Simulation summary

Within r²SCAN, cubic perovskite barium bismuthate is found to have a lowest plasma energy ħω_p over all polarisations of 4.06 eV, an E$_{p}$,mid/E$_{p}$,max of the three principal plasma energies of 1, a total solar absorptance of a smooth, flat surface of 51 %, a luminous transmittance in daylight (10 nm film) of 96 %, a localized surface plasmon resonance quality factor −ε$_{1}$/ε$_{2}$ at 633 nm of 0.00 and a reflectivity at 633 nm of 0.00 %.
Na2LiAu2Sn2 (P-4m2) was studied in r²SCAN, where its lowest plasma energy ħω_p over all polarisations equals 5.19 eV, its E$_{p}$,mid/E$_{p}$,max of the three principal plasma energies equals 1, its total solar absorptance of a smooth, flat surface equals 32 %, its luminous transmittance in daylight (10 nm film) equals 68 %, its localized surface plasmon resonance quality factor −ε$_{1}$/ε$_{2}$ at 633 nm equals 2.06 and its reflectivity at 633 nm equals 77 %.
Ga10 Li1 Mg1 O16 (C222$_{1}$, orthorhombic) (wavelength: 633, thickness: 10) was studied in PBEsol, where its lowest plasma energy ħω_p over all polarisations equals 2.49 eV, its E$_{p}$,mid/E$_{p}$,max of the three principal plasma energies equals 0.94, its transparency bandwidth above the lowest plasmon energy equals 3.53 eV, its reflectivity at 633 nm equals 4 %, its localized surface plasmon resonance quality factor −ε$_{1}$/ε$_{2}$ at 633 nm equals 0.00 and its lightness L* equals 30.
Within r²SCAN, Li12Ca2La2Te3 (P4/nmm) is found to have a lowest plasma energy ħω_p over all polarisations of 0.51 eV, an E$_{p}$,mid/E$_{p}$,max of the three principal plasma energies of 1, a total solar absorptance of a smooth, flat surface of 26 %, a luminous transmittance in daylight (10 nm film) of 80 %, a localized surface plasmon resonance quality factor −ε$_{1}$/ε$_{2}$ at 800 nm of 4.86 and a reflectivity at 800 nm of 89 %.
Within r²SCAN, La6 O26 Sr21 (I4/mmm, tetragonal) is found to have a lowest plasma energy ħω_p over all polarisations of 2.22 eV, an E$_{p}$,mid/E$_{p}$,max of the three principal plasma energies of 1, a total solar absorptance of a smooth, flat surface of 61 %, a luminous transmittance in daylight (200 nm film) of 8 %, a localized surface plasmon resonance quality factor −ε$_{1}$/ε$_{2}$ at 555 nm of 0.00 and a reflectivity at 555 nm of 8 %.
Within r²SCAN, Ca1 Li3 N4 O12 Y12 (Im$\bar{3}$m, cubic) is found to have a lowest plasma energy ħω_p over all polarisations of 4.00 eV, an E$_{p}$,mid/E$_{p}$,max of the three principal plasma energies of 1, a total solar absorptance of a smooth, flat surface of 37 %, a luminous transmittance in daylight (10 nm film) of 90 %, a localized surface plasmon resonance quality factor −ε$_{1}$/ε$_{2}$ at 633 nm of 2.16 and a reflectivity at 633 nm of 69 %.
Within PBEsol, La3 Sr1 Te4 (Pm$\bar{3}$m, cubic) (wavelength: 555, thickness: 200) is found to have a lowest plasma energy ħω_p over all polarisations of 4.28 eV, an E$_{p}$,mid/E$_{p}$,max of the three principal plasma energies of 1, a reflectivity at 555 nm of 14 %, a localized surface plasmon resonance quality factor −ε$_{1}$/ε$_{2}$ at 555 nm of 0.00, a lightness L* of 46 and an a* (redness/greenness) of 4.
Within r²SCAN+rVV10, N3 S1 Y4 (R$\bar{3}$m, rhombohedral) is found to have a lowest plasma energy ħω_p over all polarisations of 2.26 eV, an E$_{p}$,mid/E$_{p}$,max of the three principal plasma energies of 1, a total solar absorptance of a smooth, flat surface of 57 %, a luminous transmittance in daylight (10 nm film) of 94 %, a localized surface plasmon resonance quality factor −ε$_{1}$/ε$_{2}$ at 1064 nm of 1.69 and a reflectivity at 1064 nm of 77 %.
half-Heusler MnPtSn (F$\bar{4}$3m, cubic) was studied in r²SCAN, where its lowest plasma energy ħω_p over all polarisations equals 6.36 eV, its E$_{p}$,mid/E$_{p}$,max of the three principal plasma energies equals 1, its total solar absorptance of a smooth, flat surface equals 38 %, its luminous transmittance in daylight (10 nm film) equals 49 %, its localized surface plasmon resonance quality factor −ε$_{1}$/ε$_{2}$ at 633 nm equals 0.11 and its reflectivity at 633 nm equals 30 %.
Within r²SCAN, F2 Mo3 O7 (Ama2, orthorhombic) is found to have a lowest plasma energy ħω_p over all polarisations of 2.41 eV, an E$_{p}$,mid/E$_{p}$,max of the three principal plasma energies of 0.69, a total solar absorptance of a smooth, flat surface of 51 %, a luminous transmittance in daylight (200 nm film) of 13 %, a localized surface plasmon resonance quality factor −ε$_{1}$/ε$_{2}$ at 555 nm of 0.00 and a reflectivity at 555 nm of 11 %.
Bi3 Na1 (Pmmm, orthorhombic) was studied in r²SCAN, where its lowest plasma energy ħω_p over all polarisations equals 4.56 eV, its E$_{p}$,mid/E$_{p}$,max of the three principal plasma energies equals 0.55, its total solar absorptance of a smooth, flat surface equals 24 %, its luminous transmittance in daylight (10 nm film) equals 25 %, its localized surface plasmon resonance quality factor −ε$_{1}$/ε$_{2}$ at 633 nm equals 0.81 and its reflectivity at 633 nm equals 73 %.
Within r²SCAN, Be12SiB6 (P3m1) is found to have a lowest plasma energy ħω_p over all polarisations of 1.97 eV, an E$_{p}$,mid/E$_{p}$,max of the three principal plasma energies of 1, a total solar absorptance of a smooth, flat surface of 51 %, a luminous transmittance in daylight (10 nm film) of 67 %, a localized surface plasmon resonance quality factor −ε$_{1}$/ε$_{2}$ at 633 nm of 0.00 and a reflectivity at 633 nm of 26 %.
Mg13GeO12 (P4/nmm) was studied in r²SCAN, where its lowest plasma energy ħω_p over all polarisations equals 0.01 eV, its E$_{p}$,mid/E$_{p}$,max of the three principal plasma energies equals 1, its total solar absorptance of a smooth, flat surface equals 56 %, its luminous transmittance in daylight (200 nm film) equals 2 %, its localized surface plasmon resonance quality factor −ε$_{1}$/ε$_{2}$ at 555 nm equals 0.00 and its reflectivity at 555 nm equals 29 %.
Na2 Nd3 Se3 Te2 (R3m, rhombohedral) (wavelength: 633, thickness: 10) was studied in r²SCAN, where its lowest plasma energy ħω_p over all polarisations equals 0.17 eV, its E$_{p}$,mid/E$_{p}$,max of the three principal plasma energies equals 1, its reflectivity at 633 nm equals 18 %, its localized surface plasmon resonance quality factor −ε$_{1}$/ε$_{2}$ at 633 nm equals 0.00, its lightness L* equals 53 and its a* (redness/greenness) equals -1.
Within r²SCAN, La1 O4 Sr3 (P4/nmm, tetragonal) is found to have a lowest plasma energy ħω_p over all polarisations of 0.01 eV, an E$_{p}$,mid/E$_{p}$,max of the three principal plasma energies of 1, a total solar absorptance of a smooth, flat surface of 68 %, a luminous transmittance in daylight (10 nm film) of 90 %, a localized surface plasmon resonance quality factor −ε$_{1}$/ε$_{2}$ at 633 nm of 0.04 and a reflectivity at 633 nm of 16 %.
Li2 N3 Zr2 (R$\bar{3}$m, rhombohedral) was studied in r²SCAN+rVV10, where its lowest plasma energy ħω_p over all polarisations equals 0.95 eV, its E$_{p}$,mid/E$_{p}$,max of the three principal plasma energies equals 1, its total solar absorptance of a smooth, flat surface equals 57 %, its luminous transmittance in daylight (10 nm film) equals 41 %, its localized surface plasmon resonance quality factor −ε$_{1}$/ε$_{2}$ at 1064 nm equals 0.34 and its reflectivity at 1064 nm equals 69 %.